First-principles data

Crystal, Symmetry, Theory, Result
Y2Co3Ge, R-3m, r2SCAN+SOC, local orbital moment on Y for spin quantisation along the a axis -0.018 μ_B
BaFe2C2, I4/mmm, r2SCAN+SOC, orbital moment μL of Fe for spins parallel to the c axis 0.017 μ_B; local orbital moment on Fe for spin quantisation along the a axis 0.041 μ_B